Calculated properties

formula	case	functional	remark	electric quadrupole coupling constant C_Q of the O-17 nucleus [MHz]
amorphous InGaZnO4 of low density (5.53 g/cm³)	O atom (bonded to 1 In and 2 Ga; 2.97 Å from the defect) at an O vacancy holding one H (charge -1; as H on metal; the missing O was bonded to 2 In and 1 Ga; nearest metals Ga at 2.0 Å, In at 2.6 Å, In at 2.9 Å, Ga at 2.9 Å and Zn at 3.3 Å)	LAK on r2SCAN geometries	such values missed their lab check; a learned potential made the glass; metals trap two of the electrons, and in HSE06 such forms are almost never as stable as charge +1	4.34